First-principles data

Task: estimate the PET-OMAD-S (machine-learned potential) result for the Cu3Au-type NaPb₃ (111) surface (film thickness 14.0 Å).
Answer: surface energy 0.32 J/m2

Task: estimate the WC result for the beta-MoNi₄ (110) surface (film thickness 12.2 Å) (remark: doubtful: it includes the strain energy of another functional's geometry).
Answer: surface energy 2.85 J/m2

Q: What does TPSS give for the ordered LiCl₀.₅Br₀.₅ (110) surface (space group No. 123) (film thickness 21.4 Å) (remark: doubtful: it includes the strain energy of another functional's geometry)?
A: The surface energy is 0.09 J/m2.

Q: What does DFT-r2SCAN give for the NiFe (112̄0) surface (space group No. 187) (film thickness 6.2 Å) (remark: doubtful: it includes the strain energy of another functional's geometry)?
A: The surface energy is 2.19 J/m2.

Q: What does DFT-PBE give for the MnS (110) surface (space group No. 225) (film thickness 10.1 Å) (remark: doubtful: it includes the strain energy of another functional's geometry)?
A: The surface energy is 0.67 J/m2.

Task: estimate the WC result for the CoPd₂Ni₃ (010) surface (space group No. 38) (film thickness 5.6 Å) (remark: doubtful: it includes the strain energy of another functional's geometry).
Answer: surface energy 2.42 J/m2

Task: estimate the DFT-PBE result for the In₂GaTe₃ (100) surface (space group No. 71) (film thickness 4.3 Å).
Answer: surface energy 0.22 J/m2

Q: What does PET-OMAD-S (machine-learned potential) give for the CaAl₂PbSi (112̄0) surface (space group No. 156) (film thickness 6.5 Å)?
A: The surface energy is 0.68 J/m2.

Task: estimate the WC result for the hexagonal close-packed Ru (0001) surface (film thickness 8.6 Å) (remark: doubtful: it includes the strain energy of another functional's geometry).
Answer: surface energy 3.02 J/m2

Q: What does DFT-PBEsol give for the Y₂In (112̄0) surface (space group No. 194) (film thickness 8.0 Å)?
A: The surface energy is 1.08 J/m2.

Task: estimate the rev-vdW-DF2 result for the Tl₃Pb (0001) surface (space group No. 194) (film thickness 8.4 Å) (remark: doubtful: it includes the strain energy of another functional's geometry).
Answer: surface energy 0.35 J/m2

Task: estimate the DFT-r2SCAN result for the (100) surface of Sc3GaN4 (space group I4/mmm) (9.0 Å film).
Answer: surface energy 1.18 J/m2

Task: estimate the CHGNet 0.3.0 (machine-learned potential) result for the ordered Hf₀.₅Zr₀.₅O₂ (001) surface (space group No. 14) (film thickness 5.4 Å).
Answer: surface energy 0.94 J/m2

Task: estimate the DFT-PBEsol result for the (010) surface of TiSi (space group Cmmm) (8.2 Å film).
Answer: surface energy 1.39 J/m2

Task: estimate the PET-OMat-S (machine-learned potential) result for the ZrWTe₈ (100) surface (space group No. 89) (film thickness 6.6 Å).
Answer: surface energy 0.07 J/m2

Task: estimate the DFT-r2SCAN result for the (11-20) surface of HgCd2ZnO4 (space group P3m1) (5.2 Å film) (remark: doubtful: it includes the strain energy of another functional's geometry).
Answer: surface energy 0.68 J/m2

Q: What does DFT-PBE give for the VW₃Ge₂Si₆ (100) surface (space group No. 12) (film thickness 3.9 Å) (remark: doubtful: it includes the strain energy of another functional's geometry)?
A: The surface energy is 1.90 J/m2.

Task: estimate the DFT-PBE result for the (110) surface of Fe3Al (space group Fm-3m) (6.1 Å film).
Answer: surface energy 2.14 J/m2

Q: What does DFT-PBEsol give for the (110) surface of zinc-blende CuCl (space group F-43m) (7.5 Å film)?
A: The surface energy is 0.04 J/m2.

Q: What does PBE+D3 give for the InGaAlN₃ (001) surface (space group No. 4) (film thickness 4.9 Å) (remark: doubtful: it includes the strain energy of another functional's geometry)?
A: The surface energy is 2.31 J/m2.

Task: estimate the SevenNet-0+D3(BJ) (machine-learned potential) result for the (0001) surface of α-quartz SiO2 (space group P3121) (12.9 Å film).
Answer: surface energy 2.42 J/m2
Experimentally, SiO2 (quartz, P3121) has a mean surface energy of 0.78 J/m² (powder).

Q: What does DFT-PBEsol give for the (110) surface of YbH2 (space group Pnma) (8.9 Å film)?
A: The surface energy is 0.99 J/m2.

Task: estimate the DFT-PBEsol result for the (010) surface of ZrRuSi2 (space group Pmc21) (14.1 Å film).
Answer: surface energy 2.70 J/m2

Q: What does PET-MAD-S 1.6 (machine-learned potential) give for the (101) surface of CuAl2-type Ta2Ni (space group I4/mcm) (5.6 Å film)?
A: The surface energy is 3.00 J/m2.

Q: What does DFT (LDA) give for the CoNiGeSi (001) surface (space group No. 4) (film thickness 4.6 Å) (remark: doubtful: it includes the strain energy of another functional's geometry)?
A: The surface energy is 1.68 J/m2.

Q: What does MEAM (force field) give for the (11-20) surface of L11 NiCu (space group R-3m) (7.5 Å film)?
A: The surface energy is 1.65 J/m2.

Q: What does MACE-MPA-0 (machine-learned potential) give for the CuAlH₄ (100) surface (space group No. 65) (film thickness 5.9 Å)?
A: The surface energy is 0.67 J/m2.

Task: estimate the PET-OMAD-S+D3(BJ) (machine-learned potential) result for the CsCl-type CsBr (110) surface (space group No. 221) (film thickness 9.0 Å).
Answer: surface energy 0.31 J/m2

Task: estimate the MACE-MPA-0 (machine-learned potential) result for the LiHg₃ (0001) surface (space group No. 194) (film thickness 9.6 Å).
Answer: surface energy 0.33 J/m2

Task: estimate the DFT (LDA) result for the Ta₃B₂ (100) surface (space group No. 127) (film thickness 12.4 Å) (remark: doubtful: it includes the strain energy of another functional's geometry).
Answer: surface energy 3.81 J/m2

Task: estimate the r2SCAN+D3(BJ)-ATM result for the (001) facet of VO₂(B) (film thickness 18.5 Å) (remark: doubtful: it includes the strain energy of another functional's geometry).
Answer: surface energy 0.75 J/m2

Task: estimate the DFT-PBEsol result for the ordered Hf₀.₅Zr₀.₅C (110) surface (space group No. 123) (film thickness 9.3 Å).
Answer: surface energy 1.91 J/m2